Compound; Space group; Theory; ħω_p (intraband, unscreened) [eV]; Lowest principal unscreened plasma frequency [eV]; Position of the lowest plasmon resonance [eV]; Solar absorptance α_s (opaque) [%]; Visible light transmittance of a 10 nm film [%]; Energy width ΔE of the hyperbolic window [eV]
ScInGe; Cmcm, #63; r2SCAN meta-GGA; 3.78; 3.46; 14.12; 41; 17; 0.00